Within GGA-PBE, half-Heusler MnNiAs is found to have a largest atomic moment of 3.50 μB, a magnetisation of 1.04 T, a size of the spin polarisation at Fermi level of 100 % and a lead of parallel spins over the best other order of 198 meV per magnetic atom.